Calculated properties

Task: estimate the r2SCAN+rVV10 with HSE06 band edges result for the orthorhombic Ag3PS4 (010)/tetragonal CuGaS2 (101) heterojunction.
Answer: valence offset (film less substrate) -0.0208 eV and conduction offset (film less substrate) 0.0917 eV

Task: estimate the r2SCAN+rVV10 result for P42/mnm MgF2(110) on F-43m BP(110).
Answer: work of separation 0.183 J/m², shortest distance across 1.59 Å and interface dipole -0.722 eV

Q: What does r2SCAN+rVV10 give for tetragonal MoO2 (100) on rhombohedral As (0001), coincidence cell 2?
A: The work of separation is 0.337 J/m², the shortest distance across is 2.87 Å and the contact potential is 1.68 eV.

Q: What does r2SCAN+rVV10 with HSE06 band edges give for a cubic NdHg (111) contact on tetragonal ZnSb2O6 (101) (remark: this method failed a lab check: a barrier's change between two metals on one substrate; 4f levels left out)?
A: The electron barrier is -0.687 eV and the hole barrier is 3.50 eV.